Simulation summary

| Crystal | Functional | Remark | Result |
|---|---|---|---|
| AlAs(110)–Zr2Si interface | r²SCAN with HSE06 band edges | this method failed its lab check | n-SBH 0.71 eV; p-SBH 1.28 eV |
| CdSe(0001)–Hf2Ga3 interface | r²SCAN with HSE06 band edges | this method failed its lab check | n-SBH -0.28 eV; p-SBH 1.70 eV |
| ScAu on Ga2AsSb(001) | r²SCAN with HSE06 band edges | this method failed its lab check | n-SBH -0.07 eV; p-SBH 0.48 eV |
| ScRh on α-Ga2O3(0001) | r²SCAN with HSE06 band edges | this method failed its lab check | n-SBH 0.28 eV; p-SBH 4.34 eV |
| Sn(100) coating on NaTaO3(120) (orthorhombic perovskite type) | r²SCAN+rVV10 with HSE06 band edges | - | n-SBH -0.09 eV |
| monolayer SnS2 on Mo(110) | r²SCAN+rVV10 with HSE06 band edges | the sheet didn't stay whole; this method failed a lab check: a barrier's change between two contacts, against spectra | n-SBH 0.934 eV; p-SBH 1.529 eV |
| LuSi on Si(001), with segregated Pt | r²SCAN with HSE06 band edges | this method failed its lab check | n-SBH 0.37 eV; p-SBH 0.75 eV |
| Pa(101) on a Bi2Ti4O11(100) substrate | r²SCAN+rVV10 with HSE06 band edges | this method failed a lab check: a barrier's change between two metals on one substrate | n-SBH 0.51 eV; p-SBH 3.05 eV |
| P4/mmm MnPt(110) on F-43m BN(110) | r²SCAN+rVV10 with HSE06 band edges | this method failed a lab check: a barrier's change between two metals on one substrate | n-SBH 3.23 eV; p-SBH 2.56 eV |
| AlN(10-10)–V interface | r²SCAN with HSE06 band edges | this method failed its lab check | n-SBH 2.34 eV; p-SBH 3.27 eV |
| CdTe(001)–GdSi interface | r²SCAN with HSE06 band edges | this method failed a lab check: a barrier's change between two contacts on one III–V crystal; this method failed a lab check: a barrier's change between two nitrides or other such compounds on Si or Ge; 4f levels left out | n-SBH 0.37 eV; p-SBH 0.87 eV |
| Sm(0001) on a rhombohedral GeTe(11-20) substrate | r²SCAN+rVV10 with HSE06 band edges | this method failed a lab check: a barrier's change between two metals on one substrate; 4f levels left out | n-SBH 0.35 eV |
| LaRh2(110) on a CaZrO3(100) substrate | r²SCAN+rVV10 with HSE06 band edges | this method failed a lab check: a barrier's change between two metals on one substrate | n-SBH 1.19 eV; p-SBH 4.45 eV |
| Ir(110) on a BaSb2O6(10-11) substrate | r²SCAN+rVV10 with HSE06 band edges | this method failed a lab check: a barrier's change between two metals on one substrate | n-SBH 1.05 eV; p-SBH 3.81 eV |
| Hf2Si on Ga2AsP(110) | r²SCAN with HSE06 band edges | this method failed its lab check | n-SBH 0.76 eV; p-SBH 1.05 eV |
| GaP(110)–W interface | r²SCAN with HSE06 band edges | this method failed a lab check: a barrier's change between two contacts on one III–V crystal; this method failed a lab check: a barrier's change between two nitrides or other such compounds on Si or Ge | n-SBH 1.10 eV; p-SBH 1.14 eV |